Computed values

reaction cyclo[C(CH2CH3)CHCH(O)CHCHCH]* → PhEt* + O* on Mo(111), PhEt: ethylbenzene
functional: RPBE//rev-vdW-DF2
remark: not checked against measurements
reaction energy (each species adsorbed separately): -0.93 eV